When MgICl (space group No. 12) is calculated with HSE06 hybrid DFT, the calculated minimum direct band gap is 4.81 eV, the calculated band gap with SOC is 4.60 eV and the calculated minimum direct band gap with spin-orbit coupling is 4.60 eV. When C₁₆H₁₅NO (space group No. 1) is calculated with HSE06 hybrid DFT, the calculated minimum direct band gap is 4.70 eV and the calculated band gap with SOC is 4.65 eV. When Rb₃Mn₂GeBr₉ (space group No. 164) is calculated with HSE06 hybrid DFT, the calculated minimum direct band gap is 3.55 eV. We ran HSE06 hybrid DFT on gamma-CaSO₄ (space group No. 181) and found that its calculated minimum direct band gap is 7.60 eV and its calculated band gap with SOC is 7.60 eV.